First-principles data

formula  system  method  remark  result
amorphous SiO2 surface with an OH density of 4.1 nm⁻²  dicobalt hexacarbonyl tert-butylacetylene adsorbed on a full inhibitor layer of (dimethylamino)trimethylsilane (bound by SiMe3(NMe2) + H* → SiC3H9* + C2H7N; 2.8 per nm²), 1.45 nm² periodic slab model  transition-state theory on HSE06-D3(BJ)//r2SCAN+rVV10  not checked against measurements; one patch of a glass that a learned potential made; the slab has a lower form; with estimated vibrations  lg(k_des/s⁻¹), molecular desorption, T = 150 °C 12.2
clean Cu(111) surface  bis(cyclopentadienyl)dimethylhafnium adsorbed on a full inhibitor layer of aniline (bound by aniline → C6H6N* + ½ H2; 5.4 per nm²), 1.48 nm² periodic slab model  transition-state theory on optB88-vdW//r2SCAN+rVV10  not checked against measurements; with estimated vibrations  lg(k_des/s⁻¹), molecular desorption, T = 150 °C 11.4; lg(k_des/s⁻¹), molecular desorption, T = 250 °C 12.6